Simulation summary

According to DFT-PBE, spinel MnIn2O4 (remark: not the ground state) has a maximum atom-resolved spin moment of 4.549 μ_B.
At the DFT-PBE level, the (10-10) surface of K3BrI2 (space group P-3m1, #164) (4.3 Å film) shows an average nearest-neighbor distance of 3.265 Å, a geometric slab thickness excluding atomic radii of 3.955 Å and a smallest interatomic separation of 3.226 Å.
At the DFT-PBEsol level, L10 FeNi (space group P4/mmm) shows a ⟨ρλ⟩ (orientational average) of 6.932 10⁻¹⁶ Ω m², a resistivity–mean free path product in the basal plane of 6.474 10⁻¹⁶ Ω m² and a bulk resistivity × MFP, c direction of 8.075 10⁻¹⁶ Ω m².
According to DFT-PBE, cubic Laves phase HfW2 has a density of states within about 0.4 eV of the Fermi energy of 0.451 states/eV per atom.
According to rev-vdW-DF2, the (010) surface of Pt2SiGe (space group Pmc21, #26) (18.3 Å film) has a density of states within about 0.2 eV of the Fermi energy of 0.410 states/eV per atom.
According to WC, the (100) surface of PtNiSi2 (space group Pmn21, #31) (8.8 Å film) has a work function Φ of 4.86 eV.
At the DFT-PBE level, platinum replacing gold (Pt(Au)) in AuLi3 (space group Fm-3m, #225) (1 in 8) shows a ΔE_sub of -0.02 eV.
At the DFT-PBEsol level, bismuth oxysulfide (space group I4/mmm, #139) shows a cell volume per atom of 17.4 A^3/atom.
According to MACE-MPA-0 (machine-learned potential), the (110) surface of Fe2CoAl (space group P4/mmm, #123) (3.9 Å film) has a surface energy of 1.90 J/m2.
At the r2SCAN+rVV10 level, S substituting for N (next to 3 Hf and 3 Zr) in HfZr2CN2 (space group P3m1) (25% S) shows a density of states within about 0.4 eV of the Fermi energy of 0.330 states/eV per atom.
At the hybrid DFT (HSE06) level, anatase titanium dioxide shows a calculated band-gap energy of 3.62 eV. When it is measured, the band gap is 3.2 eV (anatase, bulk).
At the PET-OMat-S (machine-learned potential) level, the (11-20) surface of Ge4Si3C (space group R3m, #160) (5.6 Å film) shows a surface energy of 0.59 J/m2.
According to DFT-PBE, HfZrTiSiO8 (space group I-4m2, #119) has an elastic constant C33 of 406.4 GPa, an elastic constant C44 of 54.87 GPa, a highest Γ-point phonon frequency of the simulation cell of 927.8 cm⁻¹, a mixing enthalpy with respect to I-4m2 Zr2TiSiO8 and I-4m2 Hf2TiSiO8 of -1.976 meV per atom, a Voigt-Reuss-Hill Poisson ratio ν_VRH of 0.336 and a polycrystalline longitudinal elastic wave velocity v_l of 7.333 km/s.
According to r2SCAN+rVV10, a 2D slab of SnPtS2Se2 (space group C2/m, #12) (2 layers) has a calculated band-gap energy of 0.69 eV.
According to PBEsol+D3(BJ), the (11-20) surface of MgHg2STe2 (space group P3m1, #156) (8.9 Å film) has a conduction band minimum below the vacuum level of 4.30 eV.
According to DFT-PBEsol, the (001) surface of Sc3Ga2N5 (space group C2/m, #12) (14.8 Å film) has a surface energy of 1.91 J/m2.